First-principles data

Ca4NdO(BO3)3 (space group Cm)
functional: r²SCAN
remark: 4f levels left out
E_hull: 0.0 meV/atom
ρ: 3.60 g/cc